compound, space group, case, functional, result
Ba2TbNbO6, I4/m, -, r2SCAN, largest local magnetic moment (spin contribution) 5.866 μ_B
Ca3Y3P3Te2S, Cm, -, AM05, direction-averaged hole mass mh (harmonic mean) 0.354 mₑ
Hf8W4Al11Sn, C2/m, -, HSE06, mean density of states in a window of roughly ±0.4 eV centred on EF 0.422 states/eV per atom
Sn2Ge5Si, Pmm2, "neutral Sn on the Ge site (Sn_Ge) (site 1 of 5), periodic cell with 32 atoms", r2SCAN, theoretical HOMO-LUMO energy gap ΔEHL 0.000 eV
Sn3GeSSe7, P3m1, "neutral S on the Sn site (S_Sn) (site 3 of 3), periodic cell with 48 atoms", HSE06+D3(BJ), theoretical largest energy gap near the Fermi level 0.797 eV; theoretical HOMO-LUMO energy gap ΔEHL 0.797 eV
Hf5CN4(100) surface, C2/m, d_slab = 18.5 Å, PBEsol, vacuum work function 4.0 eV
CaHe2ZrF6(110) surface, Fm-3m, d_slab = 6.0 Å, PBEsol, surface formation energy 0.4 J/m2
ZrPtPdIn, F-43m, "(110) surface, 9.3 Å film", mBEEF, vacuum work function 4.1 eV
Au6Ag, P4/mmm, "Ni substituting for Au (Ni_Au) (12-fold site), 1/24 substitution", r2SCAN, mean density of states in a window of roughly ±0.4 eV centred on EF 0.359 states/eV per atom
α-silver vanadium trioxide(001) surface, -, d_slab = 5.3 Å, PBEsol, ionization potential 7.0 eV
Mg2GaSbN4, Pmc2_1, -, PBEsol, bulk modulus 133 GPa
FeCo2Pt5Ni2(110) surface, P4/mmm, d_slab = 5.7 Å, PBEsol, magnetic moment per atom 1.1 Bohr magnetons per atom